Calculated properties

r²SCAN predicts that Li replacing Sc in cubic Sc2O3 (space group Ia-3, no. 206) (on the 8a site with 6 O neighbours at a mean 2.12 Å) has a closest lithium–oxygen distance, charge state +2 of 1.94 angstrom, a Li off-site displacement, q = +2 of 0.82 angstrom, a closest lithium–oxygen distance, charge state -1 of 2.01 angstrom and a Li off-site displacement, q = -1 of 0.21 angstrom.